Calculated properties

Formula	Method	Remark	Result
vacancy of S in free-standing monolayer MoSSe (Janus 2H)	rev-vdW-DF2	not checked against measurements	formation enthalpy of the neutral defect relative to α-S 3.05 eV
an adatom of O on free-standing monolayer 1T-SnS2	HSE06 hybrid DFT	the same atoms are lower as another defect; not checked against measurements	ΔH_f(q = 0) vs O₂ gas -0.58 eV
Sb on Se's site in free-standing monolayer 1T-PtSe2	r2SCAN+rVV10	a lower bound, as the guest's own compounds aren't counted; not checked against measurements	ΔH_f(q = 0), Pt-rich, Sb referenced to its elemental solid 0.58 eV; ΔH_f(q = 0), Se-rich, Sb referenced to its elemental solid 1.11 eV
La on W's site in free-standing monolayer 2H-WS2	rev-vdW-DF2	not checked against measurements	formation energy when neutral (from double-hcp La and bcc W) 2.44 eV
Cl on Se's site in free-standing monolayer GaSe	rev-vdW-DF2	not checked against measurements	E_f(q = 0), Cl₂ gas and solid Se references 0.68 eV
substitutional point defect Y_N in an unsupported h-BN monolayer	rev-vdW-DF2	the same atoms are lower as another defect; a lower bound, as the guest's own compounds aren't counted; not checked against measurements	uncharged-defect formation energy (B-rich, μ_Y from bulk hcp Y) 6.93 eV; uncharged-defect formation energy (N-rich, μ_Y from bulk hcp Y) 9.48 eV
S-site P in free-standing 1T-ZrS₂ single layer	r2SCAN+rVV10	not checked against measurements	formation energy when neutral (from black P and α-S) 3.04 eV
V_W–H_ad complex (V = vanadium) in free-standing ML 2H-WSe₂	HSE06 hybrid DFT	the same atoms are lower as another defect; a hybrid suits the metal reservoir poorly; not checked against measurements	formation energy when neutral (from bcc V, H2 gas and bcc W) 0.36 eV
Ag on Se's site in free-standing monolayer 2H-MoSe2	rev-vdW-DF2	a lower bound, as the guest's own compounds aren't counted; not checked against measurements	formation energy at q = 0 under molybdenum-rich conditions with face-centered cubic silver as the Ag source 2.14 eV; formation energy at q = 0 under selenium-rich conditions with face-centered cubic silver as the Ag source 3.07 eV
Al on S's site in free-standing monolayer 2H-MoS2	r2SCAN+rVV10	a lower bound, as the guest's own compounds aren't counted; not checked against measurements	formation energy at q = 0 under molybdenum-rich conditions with face-centered cubic aluminum as the Al source 2.35 eV; formation energy at q = 0 under sulfur-rich conditions with face-centered cubic aluminum as the Al source 3.74 eV
substitutional defect Hf_Mo in an unsupported 2H-MoTe₂ sheet one monolayer thick	rev-vdW-DF2	not checked against measurements	E_f(q = 0), μ_Hf = μ(hcp Hf), μ_Mo = μ(bcc Mo) -0.52 eV
vacant Zr site in free-standing monolayer 1T-ZrSe₂	r2SCAN+rVV10	depends on the cell's size; not checked against measurements	E_f^0 referenced to hcp zirconium 6.61 eV; E^f(q = 0) at the Zr-rich limit 6.61 eV; E^f(q = 0) at the Se-rich limit 2.12 eV
vacancy of P in free-standing monolayer phosphorene	rev-vdW-DF2	not checked against measurements	formation energy when neutral (from black P) 1.56 eV; formation energy when neutral (with P from the monolayer itself) 1.66 eV
zinc atom replacing tin in a free-standing SnO monolayer	rev-vdW-DF2	not checked against measurements	formation energy when neutral (from hcp Zn and α-Sn) 0.42 eV
Ta on W's site in free-standing monolayer WSSe (Janus 2H)	r2SCAN+rVV10	not checked against measurements	E_f (q = 0) relative to bcc Ta and bcc W -0.66 eV
isolated Ti adatom on an unsupported GaS monolayer	rev-vdW-DF2	not checked against measurements	E_f^0 referenced to hcp titanium 1.93 eV
CH on Se's site in free-standing monolayer InSe	HSE06 hybrid DFT	not checked against measurements	formation energy when neutral (from graphite, H2 gas and solid Se) 3.79 eV
vacancy of Hf beside a vacancy of S in free-standing monolayer 1T-HfS2	HSE06 hybrid DFT	not checked against measurements	formation energy when neutral (from hcp Hf and α-S) 8.42 eV; E^f(q = 0) at the Hf-rich limit 5.76 eV; E^f(q = 0) at the S-rich limit 3.10 eV
Hf-site W in free-standing 1T-HfSe₂ single layer	rev-vdW-DF2	a lower bound, as the guest's own compounds aren't counted; not checked against measurements	E_form of the neutral defect, Hf-rich, W reference: bcc bulk 4.06 eV; E_form of the neutral defect, Se-rich, W reference: bcc bulk 0.24 eV
carbon atom replacing oxygen in a free-standing BiOCl monolayer	rev-vdW-DF2	not checked against measurements	formation energy when neutral (from graphite and O2 gas) 7.46 eV
a vacancy of Se beside a vacancy of Se across the layer in free-standing monolayer SnSe (puckered)	rev-vdW-DF2	depends on the cell's size; not checked against measurements	charge-neutral formation energy relative to the elemental solid of Se 3.59 eV; E^f(q = 0) at the Sn-rich limit 2.22 eV; E^f(q = 0) at the Se-rich limit 3.59 eV
O on an outer site of S in free-standing monolayer TiS3	rev-vdW-DF2	not checked against measurements	formation energy for q = 0, chemical potentials from O₂ gas and α-S -1.37 eV
substitutional In on the Sn site in a freestanding puckered SnS monolayer	rev-vdW-DF2	a lower bound, as the guest's own compounds aren't counted; not checked against measurements	ΔH_f(q = 0), Sn-rich, In referenced to its elemental solid 0.59 eV; ΔH_f(q = 0), S-rich, In referenced to its elemental solid -0.24 eV
substitutional O on the S site in a freestanding puckered GeS monolayer	HSE06 hybrid DFT	not checked against measurements	formation energy for q = 0, chemical potentials from O₂ gas and α-S -1.28 eV